Formula  System  Functional  ZPE-uncorrected overall barrier [eV]
oxygen diffusion from below toward the Ta(110) surface  1.6 O/nm², subsurface (≤ 2.15 Å deep) → surface, most stable site of each  r2SCAN+rVV10 on rescaled rev-vdW-DF2 geometries  0.23